DFT results

In the lab, MnCu2Al (Fm-3m) shows a density of 6.55 g/cm³ (bcc, 298 K) and a = 5.968 Å (β', D0_3). At the r²SCAN level, L21 MnCu2Al shows a density of 6.727 g/cm^3, an average distance from each atom to its closest neighbor of 2.559 Å, an a-axis length of 5.910 Å and a ⟨dNN⟩ (Cu site, 8-fold coordination) of 2.559 Å.
According to BEEF-vdW, tetragonal La2TaNb3Ru6 intermetallic (space group I4mm) has an enthalpy of formation of -0.27 eV per atom.
According to PET-OMat-S (machine-learned potential), trigonal WSiGe (space group P3_212) (constrained to the TaSiGe lattice) has a lowest zone-center optical phonon frequency (negative if imaginary) of 97.19 cm-1.
At the PBEsol level, KNO3 (space group R3m) (+1% biaxial strain in the (10-10) plane) (remark: without LO-TO splitting) shows a highest-frequency Γ mode without LO–TO splitting of 1381 cm-1.
According to HSE06, triclinic Mg2Be4SeS5 (space group P1) (remark: doubtful: it includes the strain energy of another functional's geometry) has a mixing enthalpy with respect to Cc MgBe2Se3 and Cc MgBe2S3 of 3.582 meV per atom.
At the r2SCAN+D4 level, orthorhombic sodium silver fluoride Na2AgF3 (space group Immm) shows a CBM effective mass of 0.56 m_e.
According to PBEsol, tetragonal Zr8CuAgGa2 intermetallic (space group P422) has a V/N of 19.5 Å³ per atom.
At the rev-vdW-DF2 level, Ti2Nb2Ru (space group I4/mmm) (remark: doubtful: it includes the strain energy of another functional's geometry) shows an enthalpy of formation of -0.28 eV per atom.
At the PBEsol level, cubic perovskite SrFeO3 shows a V/N of 10.9 Å³ per atom.
At the SOGGA level, orthorhombic WCu2Ni intermetallic (space group Pmmm) shows a lowest zone-center optical phonon frequency (negative if imaginary) of 86.53 cm-1.
According to HSE06, Hf3C2O (space group P-3m1) has a DOS near EF (about ±0.2 eV) of 0.236 states/eV per atom.
According to PBEsol, orthorhombic Mg2Hg2S3Te (space group Cmmm) has a DOS near EF (about ±0.2 eV) of 0.231 states/eV per atom, a G_VRH of 28.04 GPa, an E_VRH of 74.42 GPa, a Poisson's ratio (Hill) of 0.327, an isotropic aggregate VP of 4.061 km s⁻¹ and a polycrystalline transverse sound velocity of 2.058 km s⁻¹.
At the HSE06 level, tetragonal KLi4CuO2Se (space group P4/mmm) shows a density of 2.686 g/cm^3, an average distance from each atom to its closest neighbor of 2.145 Å, an a-axis length of 4.144 Å, a lattice parameter c of 8.691 Å and a ⟨dNN⟩ (Li site, 2-fold coordination) of 2.106 Å.
At the HSE06 level, rhombohedral AlB4N4P (space group R3m) (+1.2% shear, axes [11-20] and [1-100]) shows an energy relative to the unstrained structure of 0.710 meV per atom and a shear stress σs of 2.410 GPa.
According to r²SCAN, tetragonal BaSc2AgZn intermetallic (space group I4mm) has an enthalpy of formation of -0.05 eV per atom.
At the HSE06 level, monoclinic ordered Al0.5In1.5S3 (space group Cm) shows a theoretical electronic band gap of 2.91 eV.